* Li$_{3}$Co$_{2}$H$_{9}$ (P6$_{3}$/mmc): DFT (r2SCAN) formation energy -0.22 eV/atom
* SrPd$_{4}$P$_{6}$ (C2/c): r2SCAN+SOC VB spin splitting 0.00 meV, linear spin-splitting coefficient for holes 0.00 eV Å, conduction band spin-splitting energy 0.00 meV, conduction-band spin-splitting coefficient α 0.00 eV Å
* Ba$_{3}$CoC$_{4}$ (C2/m): DFT (r2SCAN) average Bader volume of Ba 27.3 Å^3, average Bader volume of Co 20.0 Å^3, average Bader volume of C 16.9 Å^3
* Pt$_{2}$Cu$_{3}$Ga$_{8}$ (Cmmm): DFT (r2SCAN) Im ε$_{inter}$ at ħω = 3 eV 15, Im ε$_{inter}$ at ħω = 5 eV 6.1
* YSc$_{5}$Au$_{6}$ (Immm): DFT (r2SCAN) wavelength at the reflectance minimum 490 nm, R at the reflectance dip 25 %
* ZrTiTa2 (F-43m): DFT (r2SCAN) density of states at the Fermi level 1.25 per eV per atom
* Sr$_{2}$PmPaS$_{6}$ (P2$_{1}$/c): r2SCAN+rVV10 shifted to the HSE06 gap long-wavelength refractive index 2.36, electronic contribution to the dielectric constant 5.57, RI at 589 nm 2.51, Δn (long-wavelength limit) 0.029, optical birefringence at 589 nm 0.034, constringence 11
* Cu2Zn3 (P-3m1): DFT (r2SCAN) computed E$_{gap}$ 0.00 eV
* LaAuN (P4/nmm): DFT (r2SCAN) bandwidth of hyperbolic dispersion 0.00 eV, interband ε$_{2}$ averaged over 800–2500 nm 2.6
* hexagonal TmCo6Ge6 (P6/mmm): DFT (r2SCAN) thulium 5d occupation number per atom 2.5, occupied Tm 5d band center relative to the Fermi level -4.02 eV, cobalt 3d occupation number per atom 8.0, occupied Co 3d band center relative to the Fermi level -1.95 eV, germanium 4s occupation number per atom 1.4, occupied Ge 4s band center relative to the Fermi level -9.37 eV
* C$_{11}$H$_{10}$O$_{3}$N$_{2}$S (Cm): r2SCAN+rVV10 shifted to the HSE06 gap lowest photon energy with direct absorption coefficient α$_{dir}$ ≥ 1 μm⁻¹ 5.21 eV, computed blueshift of the absorption onset from the bandgap 0.05 eV, lowest photon energy with direct absorption coefficient α$_{dir}$ ≥ 10 μm⁻¹ 5.22 eV, direct optical absorption coefficient α at λ = 589 nm 0.00 per μm, ideal solar cell efficiency for a 0.5 μm thick absorber with direct absorption only 0.0 %
* Tl$_{4}$PbI$_{6}$ (Pbam): r2SCAN+rVV10 lead electric field gradient (V$_{zz}$) -4.52 ×10²¹ V/m², asymmetry parameter of the electric field gradient at Pb 0.23